Computed values

According to PBEsol + defect scattering theory, Sb on Si's site near Si on Co's site in CoSi2 (No. 225) (remark: not checked against measurements; probably only metastable against splitting into two defects) has a specific residual resistivity (dilute limit) of 8.78 μΩ cm per at.%.